DFT results

r2SCAN meta-GGA predicts that rhombohedral Hf₄C₂Te in R-3m, no. 166 has an absorption cross section per unit volume of a small sphere in water from 400 to 700 nm of 18 μm²/μm³ and an absorption cross section per unit volume of a small sphere in water from 700 to 1350 nm of 5.0 μm²/μm³.

r2SCAN meta-GGA predicts that trigonal YScCu₂Sn₂ in P3m1, no. 156 has an absorption cross section per unit volume of a small sphere in water from 400 to 700 nm of 14 μm²/μm³ and an absorption cross section per unit volume of a small sphere in water from 700 to 1350 nm of 2.8 μm²/μm³.

r2SCAN meta-GGA gives tetragonal CaNb₂Al₄ in I4/mmm, no. 139 an absorption cross section per unit volume of a small sphere in water from 400 to 700 nm of 15 μm²/μm³ and an absorption cross section per unit volume of a small sphere in water from 700 to 1350 nm of 6.9 μm²/μm³.

r2SCAN meta-GGA predicts that orthorhombic Ca₃Pt₂Zn₉ in Immm, no. 71 has an absorption cross section per unit volume of a small sphere in water from 400 to 700 nm of 25 μm²/μm³ and an absorption cross section per unit volume of a small sphere in water from 700 to 1350 nm of 3.6 μm²/μm³.